Computed values

a-SiO2 (4.1 OH/nm²), reaction [C4H10O2Si]H* + Ru(EtCp)2 → [C4H10O2Si]Ru(EtCp)* + EtCpH (Ru(EtCp)2 = bis(ethylcyclopentadienyl)ruthenium) at a full inhibitor layer of butyltrihydroxysilane (bound by Si(nBu)(OH)3 + H* → SiC4H11O2* + H2O; 2.8 per nm²), less one molecule per cell,, lateral cell area 1.45 nm², under 10 Pa of gas / transition-state theory on HSE06-D3(BJ)//r2SCAN+rVV10 (remark: not checked against measurements; an unconfirmed saddle; one patch of a glass that a learned potential made; the slab has a lower form; with estimated vibrations) / k_B T² d ln k/dT for the reaction from the adsorbed state at 250 °C: 2.33 eV / base-10 logarithm of the reverse rate coefficient in s⁻¹ at 250 °C: 4.5 / decadic logarithm of the reaction probability per incident molecule at 250 °C: -20.1
Ge(100)-2×1:H, with a single H on every dimer atom, reaction PH2(tBu) → PH(tBu)* + H* (PH2(tBu) = (tert-butyl)phosphine), lateral cell area 1.28 nm², under 10 Pa of gas / transition-state theory on rev-vdW-DF2//r2SCAN+rVV10 (remark: this method missed its lab check on sticking probabilities) / k_B T² d ln k/dT for the reaction from the adsorbed state at 250 °C: 0.92 eV / log10 of the first-order rate constant for reaction of the adsorbed species, in s⁻¹, at 250 °C: 3.0 / base-10 logarithm of the reverse rate coefficient in s⁻¹ at 250 °C: 4.1 / log10 of the one-way (forward) rate per site in s⁻¹ at 250 °C, with no reverse reaction: -6.8